Computed values

Within hybrid DFT (HSE06), wurtzite GaN with Sc on 25% of the cation sites (stress-free, one quasi-random Ga36Sc12N48 cell) (remark: the same calculation in r2SCAN+rVV10 missed its lab check) is found to have an ε∞,⊥ of 5.30 and an ε∞ (E ∥ c) of 5.45.